Calculated properties

crystal  space group  case  functional  cubic-to-harmonic force ratio in percent at classical thermal displacements  percent of heat-carrying phonon scattering due to four-phonon processes  percentage of lattice thermal conductivity from wave-like tunnelling
monoclinic Sr2PdHfO6  P21/c, monoclinic  at a temperature of 600 K  r2SCAN  21  17  31
Ti3AlC2  P63/mmc  at 600 K  r2SCAN  17  14  2
monoclinic GdTa3O9  C2/m, monoclinic  at a temperature of 300 K  r2SCAN  12  5  16
Mg3MoO6  R3  at 600 K  r2SCAN  23  9  23
double perovskite Sr2FeSbO6  P21/c, monoclinic  at a temperature of 300 K  r²SCAN+U  15  16  20
monoclinic Cd2P3I  C2/c, monoclinic  at a temperature of 600 K  r2SCAN  23  28  12
rhombohedral diindium triselenide  R-3c, rhombohedral  at a temperature of 600 K  r²SCAN+rVV10  28  14  24
orthorhombic K3P11  Pbcn, orthorhombic  at a temperature of 300 K  r²SCAN+rVV10  17  14  22
rutile-type nickel(II) fluoride  -  at a temperature of 600 K  r²SCAN+U  28  17  4
β-indium monoselenide  -  at a temperature of 300 K  r²SCAN+rVV10  19  17  0.00
cubic MnRh2Se4  Fd-3m, cubic  at a temperature of 300 K  r2SCAN  16  4  2
Cu2CdSnTe3S  Cm  at 300 K  r²SCAN+rVV10  23  16  2
hexagonal calcium monophosphide  P-62m, hexagonal  at a temperature of 600 K  r2SCAN  29  12  10
monoclinic SrCuCrS3  P21/m, monoclinic  at a temperature of 300 K  r2SCAN  19  9  7
Mo2O5  Pmmn  at 600 K  r²SCAN+U+rVV10  21  15  7
orthorhombic palladium tetrafluoride  Fdd2, orthorhombic  at a temperature of 300 K  r2SCAN  17  15  6